At the r²SCAN level, CuGaGeS4 [I-4] shows an electrons per atom (filled shells, Cu 3d) of 9.7, a band centre from the valence band top (filled shells, Cu 3d) of -1.32 eV, an electrons per atom (filled shells, Ga 4s) of 1.0, a band centre from the valence band top (filled shells, Ga 4s) of -8.18 eV, an electrons per atom (filled shells, Ga 4p) of 1.7 and an electrons per atom (filled shells, Ge 4s) of 1.2. At the r²SCAN level, GaPdNiLa [R3m] shows an electrons per atom (filled shells, La 5d) of 2.1, a band centre from the Fermi level (filled shells, La 5d) of -2.45 eV, an electrons per atom (filled shells, La 4f) of 0.2, a band centre from the Fermi level (filled shells, La 4f) of -1.93 eV, an electrons per atom (filled shells, Ni 3d) of 8.9 and a band centre from the Fermi level (filled shells, Ni 3d) of -1.77 eV. At the r2SCAN+U level, Na2CrF4 [P21/c] shows an electrons per atom (filled shells, Cr 3d) of 4.3, a band centre from the valence band top (filled shells, Cr 3d) of -1.71 eV, an electrons per atom (filled shells, F 2p) of 5.7 and a band centre from the valence band top (filled shells, F 2p) of -5.90 eV. At the r2SCAN+U level, WMnCaSrO6 [F-43m] shows an electrons per atom (filled shells, Mn 3d) of 5.2, a band centre from the valence band top (filled shells, Mn 3d) of -2.29 eV, an electrons per atom (filled shells, W 5d) of 3.0, a band centre from the valence band top (filled shells, W 5d) of -6.25 eV, an electrons per atom (filled shells, O 2p) of 5.1 and a band centre from the valence band top (filled shells, O 2p) of -4.18 eV.